First-principles data

Calculations on an O vacancy near the interface of orthorhombic HfO2(100) on amorphous Al2O3 (1.3 Å into the amorphous Al2O3 from interface 1, at a site bonded to 3 Al) with HISS (remark: one site in one model; a metastable level in HSE06; the same calculation in HSE06 missed its lab check) yield a Fermi energy, from the orthorhombic HfO<sub>2</sub> VBM, at which charge states +1 and 0 are equally stable of 4.01 eV.